Simulation summary

compound & symmetry & case & theory & calculated band-gap energy [eV] & experiment \\
\hline
NiCu3 & P4/mmm & - & HISS & 0.00 & Cu0.75Ni0.25 (alloy, Fm-3m): band gap = 0 eV (metallic, no gap) \\
tetragonal V$_3$Te$_2$ & I4/mmm, tetragonal & nanosheet, layer count 3 & HSE06+D3(BJ) & 0.00 & - \\
Cu$_2$IrMg$_4$ & - & (0001) surface slab, thickness ≈ 14 Å, indices referred to the ordered cell, Cd substituted for the outermost Mg & HSE & 0.00 & - \\
GeSb2Te4 & R-3m & (10-11) surface, 3.7 Å film & r²SCAN & 0.00 & - \\
rhombohedral InSc$_2$S & R3m, rhombohedral & - & HSE & 0.00 & - \\
orthorhombic Sc$_4$CSe$_2$S & Cmmm, orthorhombic & - & WC & 0.00 & - \\
cubic ordered AlSb$_{0.25}$P$_{0.75}$ & P$\bar{4}$3m, cubic & - & evGW0@r2SCAN & 1.45 & - \\
Ti3Ir2NiInAl2 & Amm2 & (010) surface, 12.5 Å film & r²SCAN & 0.00 & - \\